α-alumina, pair made of a Mg atom occupying an Al lattice site and a N atom occupying an O lattice site, charge 0, spin 1, about C1 symmetry, nucleus: Al with 5 O at 1.84 to 1.97 Å and 1 N at 1.91 Å, 1.91 Å from the atom with the most spin by PBEsol on HSE06 geometries (remark: the isotropic part lacks core polarization) → isotropic component of the aluminum-27 hyperfine interaction -19.1 MHz, axial part b of the aluminum-27 hyperfine interaction (A∥ = A_iso + 2b) 1.19 MHz
w-aluminum nitride, Ir atom occupying an Al lattice site, charge 0, spin 1, about C3v symmetry, nucleus: Al with 4 N at 1.88 to 1.91 Å, 3.21 Å from the atom with the most spin, mean of 3 alike by r2SCAN on HSE06 geometries (remark: the isotropic part lacks core polarization) → isotropic component of the aluminum-27 hyperfine interaction 6.52 MHz, axial part b of the aluminum-27 hyperfine interaction (A∥ = A_iso + 2b) 0.59 MHz